transition-state theory on rev-vdW-DF2//r²SCAN+rVV10 predicts that the reaction RuO4 → RuO3* + O* at a full inhibitor layer of trimethylamine (bound by NMe3 → C3H8N* + ½ H2; 3.2 per nm²) on clean Ru(0001) (A = 1.57 nm², P = 10 Pa) (remark: not checked against measurements; from a constrained structure, not a true saddle; with estimated vibrations) has a log10 of the reverse rate constant in s⁻¹ at 250 °C of 8.9 and a base-10 logarithm of the reactive sticking coefficient, 250 °C of 0.0. transition-state theory on optB88-vdW//r²SCAN+rVV10 gives the reaction MoCl5 → MoCl4* + Cl* at a full inhibitor layer of acetylacetone (enol) (bound by Hacac → C5H7O2* + ½ H2; 2.7 per nm²), less one molecule per cell, on clean W(110) (A = 1.48 nm², P = 10 Pa) (remark: not checked against measurements; from a constrained structure, not a true saddle; its electronic state is in doubt; other bonds change too; with estimated vibrations) a log10 of the reverse rate constant in s⁻¹ at 400 °C of 10.7. transition-state theory on optB88-vdW//r²SCAN+rVV10 gives the reaction Ru(EtCp)2 → C14H17Ru* + H* (by C-H scission; Ru(EtCp)2 = bis(ethylcyclopentadienyl)ruthenium) at a full inhibitor layer of bis(dimethylamino)dimethylsilane (bound by SiMe2(NMe2)2 → SiC6H17N2* + ½ H2; 2.0 per nm²), less one molecule per cell, on clean Mo(110) (A = 1.54 nm², P = 10 Pa) (remark: not checked against measurements; an unconfirmed saddle; the inhibitors move aside, over an unknown barrier; with estimated vibrations) a log10 of the reverse rate constant in s⁻¹ at 250 °C of 10.4 and a base-10 logarithm of the reactive sticking coefficient, 250 °C of 0.0. transition-state theory on optB88-vdW//r²SCAN+rVV10 predicts that the reaction [C6H6N]* + Zr(NMe2)4 → NMe2* + [C6H6N]Zr(NMe2)3* (Zr(NMe2)4 = tetrakis(dimethylamido)zirconium) at a full inhibitor layer of aniline (bound by aniline → C6H6N* + ½ H2; 4.5 per nm²), less one molecule per cell, on bare TiN(100) surface (A = 1.78 nm², P = 10 Pa) (remark: not checked against measurements; a product has no bond to the surface, and might desorb; an unconfirmed saddle; other bonds change too; with estimated vibrations) has a log10 of the reverse rate constant in s⁻¹ at 250 °C of 4.8.